First-principles data

We ran ωB97M-V//ωB97X-D3(BJ) on gaseous Fe(chd)(CO)3 (name: tricarbonyl(1,3-cyclohexadiene)iron) (remark: not checked against measurements; the double hybrid and the other functionals disagree) and found that its vertical ionization energy is 7.81 eV, its adiabatic ionization energy is 7.08 eV, its AEA (anion rearranges) is 0.62 eV and its vertical electron detachment energy of the rearranged anion is 2.35 eV.
When gaseous Fe(cod) (name: (1,5-cyclooctadiene)iron) is calculated with PBE0-D3(BJ)//ωB97X-D3(BJ) (remark: not checked against measurements), the vertical ionization energy is 5.45 eV and the adiabatic ionization energy is 5.22 eV.
When gaseous MgCp(OtBu) (name: (tert-butoxo)(cyclopentadienyl)magnesium) is calculated with ωB97M-V//ωB97X-D3(BJ) (remark: not checked against measurements), the vertical ionization energy is 8.78 eV and the adiabatic ionization energy is 8.38 eV.
We ran B2GP-PLYP-D3(BJ)//ωB97X-D3(BJ) on gaseous Cr(CO)4(NMe3) (name: tetracarbonyl(trimethylamine)chromium) (remark: not checked against measurements; the double hybrid and the other functionals disagree; this method's vertical and adiabatic electronic energies are in an impossible order, so at least one is poor) and found that its vertical ionization energy is 8.20 eV.
When gaseous MnCp(CO)(NH3) (name: ammine(carbonyl)(cyclopentadienyl)manganese) is calculated with r2SCAN-D4//ωB97X-D3(BJ) (remark: not checked against measurements; a ground state's spin is unsure; an electronic state is unsure), the vertical ionization energy is 6.04 eV.
When gaseous W(C2Me2)(CO)5 (name: (2-butyne)pentacarbonyltungsten) is calculated with r2SCAN-D4//ωB97X-D3(BJ) (remark: not checked against measurements), the vertical ionization energy is 7.39 eV, the adiabatic ionization energy is 7.26 eV, the EA (adiabatic, anion made up of loosely associated fragments) is 1.15 eV and the negative-ion vertical detachment energy (ion made up of loosely held fragments) is 2.03 eV.
When gaseous LaCl2(OSiMe3) (name: dichloro(trimethylsiloxo)lanthanum) is calculated with PBE0-D3(BJ)//ωB97X-D3(BJ) (remark: not checked against measurements), the vertical ionization energy is 9.58 eV, the adiabatic ionization energy is 8.81 eV, the electron affinity (vertical) is 1.08 eV, the adiabatic electron affinity is 1.16 eV and the vertical electron detachment energy of the anion is 1.36 eV.
We ran CCSD(T)//ωB97X-D3(BJ) on gaseous ScEt2(NH2) (name: amidodiethylscandium) (remark: not checked against measurements) and found that its vertical ionization energy is 8.03 eV, its adiabatic ionization energy is 7.32 eV, its AEA (anion rearranges) is 0.36 eV and its vertical electron detachment energy of the rearranged anion is 0.72 eV.
We ran CCSD(T)//ωB97X-D3(BJ) on gaseous BMe3(PMe3) (name: trimethyl(trimethylphosphine)boron) (remark: not checked against measurements) and found that its vertical ionization energy is 9.15 eV and its adiabatic ionization energy is 8.20 eV.
We ran B2GP-PLYP-D3(BJ)//ωB97X-D3(BJ) on gaseous CrO2Br2 (name: dibromodioxochromium) (remark: not checked against measurements; the double hybrid and the other functionals disagree; spin-contaminated; this method's vertical and adiabatic electronic energies are in an impossible order, so at least one is poor) and found that its vertical ionization energy is 11.65 eV, its adiabatic ionisation potential (AIP) for forming the rearranged cation is 13.35 eV, its electron affinity (vertical) is 1.54 eV and its adiabatic electron affinity is 1.23 eV.
When gaseous Mg(NHMe)(NEtMe) (name: (ethylmethylamido)(methylamido)magnesium) is calculated with r2SCAN-D4//ωB97X-D3(BJ) (remark: not checked against measurements), the vertical ionization energy is 6.79 eV, the adiabatic ionization energy is 6.66 eV, the adiabatic electron affinity is 0.47 eV and the vertical electron detachment energy of the anion is 1.08 eV.
We ran CCSD(T)//ωB97X-D3(BJ) on gaseous VH(NHMe)3 (name: hydridotris(methylamido)vanadium) (remark: not checked against measurements; a large triples correction) and found that its vertical ionization energy is 6.75 eV, its adiabatic ionization energy is 6.08 eV and its vertical electron detachment energy of the anion is 1.27 eV.